formula	space group	case	measured	theory	remark	electron affinity [eV]
BiSbSeTe2	P2/m	two-dimensional structure, 3-layer	-	r2SCAN+D3(BJ)	-	4.5
tiemannite (mercuric selenide)	-	(110) face, 6.6 Å slab	-	PBE+D3(BJ)	-	4.6
CdSbSe3	-	neutral Se vacancy (V_{Se}) in a sheet, 30-atom simulation cell	-	DFT-LDA	doubtful	5.0
layered hexagonal aluminum nitride(10-10) surface	P63/mmc	11.5 Å slab	AlN (wurtzite, P63mc): electron affinity = 1.9 eV (298 K)	DFT (PBE)	-	2.9
ScGaN2(11-20) surface	P3m1	10.1 Å slab	-	r2SCAN meta-GGA	-	2.2
MoSeTe	Pm	two-dimensional structure, number of layers: 1	-	rSCAN	-	3.8
GaAlO3(10-11) surface	R-3	16.1 Å slab	-	optB88-vdW	-	4.5
BiSbSe3	-	two-dimensional structure	-	BLYP+D3	-	4.6